{"formula": "TiGeSi2N4O2", "sg": "P1", "xc": "DFT (PBEsol)", "remark": "doubtful: the cell and its end members may not have kept one structure", "enthalpy of mixing ΔH_mix from the Cm end members GeSiN2O and TiSiN2O [meV per atom]": 25.86}